Q: What does PBEsol on rescaled r²SCAN geometries (VASP) give for substitutional O solute on the P site at a coherent (111) twin boundary in gallium phosphide [F-43m, no. 216] (rotation twin, charge state +1, relative to the same bulk site on the lower-energy side of the polar boundary) (remark: not checked against measurements; uncertain by about 0.005 eV from the potential step across the fault)?
A: The site energy (1.2 Å from the fault's middle towards the cation face, in hexagonal stacking) is -0.034 eV and the site energy (2.0 Å from the fault's middle towards the anion face, in cubic stacking) is 0.023 eV.

Q: What does HSE06 give for Be on C's site next to Be on C's site in C [Fd-3m] (charge 0, spin 1, about C3v symmetry, nucleus: C with 3 C at 1.50 to 1.57 Å and 1 Be at 1.60 Å, 2.99 Å from the atom with the most spin, mean of 3 alike)?
A: The isotropic ¹³C hyperfine coupling a is 11.0 MHz, the axial ¹³C hyperfine coupling b (A∥ = a + 2b) is 4.75 MHz, the net spin on the atom (in its Voronoi cell) is 0.070 electrons, the net s spin on the atom (in its PAW sphere) is 0.005 electrons and the net p spin on the atom (in its PAW sphere) is 0.051 electrons.

Task: estimate the r²SCAN+rVV10 result for an In atom (bonded to 3 C, and to 3 Cu of the surface) of intact adsorbed (3-dimethylaminopropyl)dimethylindium on bare Cu(111) (coverage 1.14 per nm²) (remark: partly dissociated, with a bond stretched by over 18%; at best metastable, as a reacted form is lower).
Answer: shortest bond length In-C 2.21 Å, longest bond length In-C 2.24 Å, shortest bond length In-Cu (to the surface) 2.80 Å, longest bond length In-Cu (to the surface) 2.90 Å and height above the adsorbate-free surface's top heavy atom 2.4 Å

Q: What does DD-r²SCAN give for interstitial C in diamond cubic Si [Fd-3m] (net spin 1 μB at charge +1 and 0 μB at charge 0) (remark: from an extrapolated curve; such barriers missed their lab check, and real ones can be far lower)?
A: The classical capture barrier from the configuration-coordinate curves (hole capture at charge 0) is 0.16 eV.

Task: estimate the PBEsol result for the band of the scissor of BH2 bonded to two Ge (one mode per cell) at the reacting site after the step B2H6(g) → BH3* + BH3(g) (at the two atoms of one dimer (bare Ge and bare Ge)) on (2×1) Ge(001) with H termination everywhere else (cell area 2.6 nm²) (remark: the product may have lower forms).
Answer: harmonic wavenumber 1000 cm-1

Task: estimate the HSE06 on r²SCAN geometries result for an O atom (bonded to 3 In; to 3 In and 1 Zn without the defect; 3.72 Å from the defect) at an O vacancy (charge +2; the missing O was bonded to 3 In; nearest metals In at 2.3 Å, In at 2.3 Å, In at 2.4 Å, Zn at 3.1 Å and In at 3.6 Å) in amorphous InZnO_x (In/Zn = 2/1) (remark: such values missed their lab check; a learned potential made the glass).
Answer: quadrupole coupling C_Q of ¹⁷O 5.35 MHz

Task: estimate the ωB97M-V//ωB97X-D3(BJ) result for the reactant complex (RC) of the protolysis Ti(CH3O)3I(g) + CH3OH(g) → Ti(CH3O)4(g) + HI(g) (in the singlet electronic state) (remark: not checked against measurements).
Answer: enthalpy at 298 K relative to the separated reactants -48.0 kJ/mol

Task: estimate the PBE0-D3(BJ)/SMD//B3LYP-D4 result for solution-phase oxidation of the Si-Si linkage of SiF3-SiF3 (a molecular cluster representing silicon) by H2O2 in water (3 more waters included explicitly, 1 mol dm⁻³ etchant, oxidation proceeds stepwise) (remark: this method missed its lab check; in ωB97M-V/SMD it lies below a neighboring minimum, so is no barrier from that side).
Answer: Gibbs energy of the first transition state relative to the separated reactants (Si-O forms, 25 °C) 13.0 kJ/mol, Gibbs energy of the second transition state relative to the separated reactants (25 °C) 12.5 kJ/mol and Gibbs energy of the fourth transition state relative to the separated reactants (Si-O forms and H transfer, 25 °C) -5.4 kJ/mol